Simulation summary

[r2SCAN] Sc6BiO12 (R-3), neutral O vacancy (3-fold site), 38-atom cell: average outward displacement of the defect's nearest neighbors = 0.189 Å, largest displacement magnitude among host-lattice atoms = 0.448 Å
[HISS] InGaS2 (P21/m), (010) surface, 11.0 Å film: electron affinity = 3.4 eV
[PBEsol] CaCo5 (P6/mmm, #191): density of states within about 0.4 eV of the Fermi energy = 1.385 states/eV per atom, DOS spin polarization near E_F = -74.47 %, largest on-site spin moment = 1.682 Bohr magnetons
[PBEsol] AlIn2P3 (C2221, #20), Va_Al^× center, 24-atom cell: calculated width of the largest electronic gap close to E_F = 1.089 eV, calculated HOMO-LUMO gap = 0.000 eV
[PBEsol] AgInGeO4 (I-4), (100) surface, 8.1 Å film: electron affinity = 5.9 eV
[TM] BaZrP2 (R-3m), (11-20) surface, 5.9 Å film: density of states within about 0.2 eV of the Fermi energy = 0.568 states/eV per atom
[r2SCAN] ordered Cs0.5K0.5VN2 (I-4m2, #119): calculated band-gap energy = 0.8 eV
[r2SCAN+SOC] Li6O6U (R-3m, #166), (10-11) surface plane, 5.2 Å film: electron affinity = 2.5 eV